First-principles data

crystal & case & method & remark & thermochemical threshold energy at 0 K [eV] \\
\hline
gas-phase reaction e + Te(NH$_2$) → Te⁺ + NH$_2$ + 2e & - & PBE0-D3(BJ)//ωB97X-D3(BJ) & not checked against measurements & 11.25 \\
capture of a free electron by vapor-phase NiCl(NH$_2$) with dissociation to NiCl⁻ + NH$_2$ & - & ωB97M-V//ωB97X-D3(BJ) & not checked against measurements; a ground state's spin is unsure & 1.70 \\
gas-phase dissociative electron attachment e⁻ + Nb(NtBu)H → Nb(NtBu)⁻ + H & - & CCSD(T)//ωB97X-D3(BJ) & not checked against measurements; some of this molecule's thresholds have a large triples correction; spin-contaminated & 1.79 \\
the gas-phase dissociative electron attachment e⁻ + ScCl2Br → ScCl2⁻ + Br & - & r2SCAN-D4//ωB97X-D3(BJ) & not checked against measurements & 3.20 \\
gas-phase ion-pair formation e⁻ + SiH2(OEt) → SiH(OEt)⁺ + H⁻ + e⁻ & - & B2GP-PLYP-D3(BJ)//ωB97X-D3(BJ) & not checked against measurements & 9.96 \\
CO⁺ + Rh(CO)$_2$ + 2e⁻ fragmentation channel of gas-phase Rh(CO)$_3$ under electron impact & - & CCSD(T)//ωB97X-D3(BJ) & not checked against measurements & 15.36 \\
the gas-phase dissociative electron attachment e⁻ + AlMe(NHtBu) → AlMe + NHtBu⁻ & - & PBE0-D3(BJ)//ωB97X-D3(BJ) & not checked against measurements & 2.14 \\
gas-phase dissociative electron attachment e⁻ + GaH(NMe2) → GaH + NMe2⁻ & - & ωB97M-V//ωB97X-D3(BJ) & not checked against measurements & 1.07 \\
gas-phase dissociative ionization e⁻ + Si(vinyl)3 → Si(vinyl)2⁺ + C2H3 + 2 e⁻ & - & B2GP-PLYP-D3(BJ)//ωB97X-D3(BJ) & not checked against measurements & 10.53 \\
F⁺ fragment ion production via e⁻ + GaOF → GaO + F⁺ + 2e⁻ in the gas phase & - & ωB97M-V//ωB97X-D3(BJ) & not checked against measurements & 22.00 \\
gas-phase dissociative ionization e⁻ + GaMe(PH3) → Ga(PH3)⁺ + CH3 + 2 e⁻ & - & PBE0-D3(BJ)//ωB97X-D3(BJ) & not checked against measurements & 7.85 \\
gas-phase negative ion formation via e⁻ + SnBrI$_2$ → SnBrI⁻ + I & - & CCSD(T)//ωB97X-D3(BJ) & not checked against measurements & -0.95 \\
the gas-phase dissociative ionization e⁻ + Zr(OtBu)2 → Zr(OtBu)⁺ + OtBu + 2 e⁻ & - & PBE0-D3(BJ)//ωB97X-D3(BJ) & not checked against measurements & 10.61 \\
the gas-phase dissociative ionization e⁻ + HfCpBr → HfBr + Cp⁺ + 2 e⁻ & - & ωB97M-V//ωB97X-D3(BJ) & not checked against measurements; a ground state's spin is unsure; spin-contaminated & 13.00 \\
gas-phase negative ion formation via e⁻ + IrH$_3$ → IrH$_2$⁻ + H & - & PBE0-D3(BJ)//ωB97X-D3(BJ) & not checked against measurements; a ground state's spin is unsure & 2.25 \\
gas-phase dissociative ionization e⁻ + WOCl4(SMe2) → WOCl3(SMe2) + Cl⁺ + 2 e⁻ & - & PBE0-D3(BJ)//ωB97X-D3(BJ) & not checked against measurements & 15.36 \\
breakup of a free Pd(OH) molecule into atomic palladium and OH⁻ on electron capture & - & r2SCAN-D4//ωB97X-D3(BJ) & not checked against measurements & 1.00 \\
the gas-phase dissociative ionization e⁻ + Ag(PF3) → Ag⁺ + PF3 + 2 e⁻ & - & B2GP-PLYP-D3(BJ)//ωB97X-D3(BJ) & not checked against measurements & 7.65 \\
gas-phase negative ion formation via e⁻ + InHCl → InH⁻ + Cl & - & PBE0-D3(BJ)//ωB97X-D3(BJ) & not checked against measurements & 2.40 \\
the gas-phase dissociative electron attachment e⁻ + YI → Y + I⁻ & - & r2SCAN-D4//ωB97X-D3(BJ) & not checked against measurements; an atom's spin-orbit lowering may be too small & 0.41 \\
electron-induced dipolar dissociation of gaseous TiCl(OH) into Cl⁻ and Ti(OH)⁺ & - & B2GP-PLYP-D3(BJ)//ωB97X-D3(BJ) & not checked against measurements & 8.18 \\
the gas-phase dissociative ionization e⁻ + GeMe3F → GeMe2F⁺ + CH3 + 2 e⁻ & - & PBE0-D3(BJ)//ωB97X-D3(BJ) & not checked against measurements & 10.40 \\
gas-phase dissociative ionization e⁻ + InMe2Cl → InMe2⁺ + Cl + 2 e⁻ & - & ωB97M-V//ωB97X-D3(BJ) & not checked against measurements & 10.17 \\
gas-phase dissociative ionization e⁻ + TiCpH2 → TiH2 + Cp⁺ + 2 e⁻ & - & B2GP-PLYP-D3(BJ)//ωB97X-D3(BJ) & not checked against measurements & 12.41 \\
CO⁺ + W(CO)$_4$(PH$_3$) + 2e⁻ fragmentation channel of gas-phase W(CO)$_5$(PH$_3$) under electron impact & - & r2SCAN-D4//ωB97X-D3(BJ) & not checked against measurements & 15.94 \\
S⁺ fragment ion production via e⁻ + MoSCl$_4$ → MoCl$_4$ + S⁺ + 2e⁻ in the gas phase & - & B2GP-PLYP-D3(BJ)//ωB97X-D3(BJ) & not checked against measurements & 13.66 \\
gas-phase negative ion formation via e⁻ + SF$_5$Br → SF$_5$ + Br⁻ & - & ωB97M-V//ωB97X-D3(BJ) & not checked against measurements & -1.41 \\
reaction HfCl$_4$(OH$_2$)(g) + e⁻ → HfCl$_4$⁺(g) + H$_2$O(g) + 2e⁻ & - & r2SCAN-D4//ωB97X-D3(BJ) & not checked against measurements & 11.82 \\
gas-phase ion-pair formation e⁻ + InMe2F → InMe2⁺ + F⁻ + e⁻ & - & CCSD(T)//ωB97X-D3(BJ) & not checked against measurements & 7.76 \\
gas-phase dissociative electron attachment e⁻ + Ir(thd)(CO) → Ir(thd)⁻ + CO & thd: 2,2,6,6-tetramethyl-3,5-heptanedionato & B2GP-PLYP-D3(BJ)//ωB97X-D3(BJ) & not checked against measurements; a ground state's spin is unsure; spin-contaminated & 2.68 \\
Re⁺ production in the gas phase through e⁻ + ReCl → Re⁺ + Cl + 2e⁻ & - & r2SCAN-D4//ωB97X-D3(BJ) & not checked against measurements; includes a large, rough spin-orbit shift; a ground state's spin is unsure & 11.00 \\
the gas-phase ion-pair formation e⁻ + TiH2Cl → TiH2⁺ (rearranged) + Cl⁻ + e⁻ & - & r2SCAN-D4//ωB97X-D3(BJ) & not checked against measurements & 8.13 \\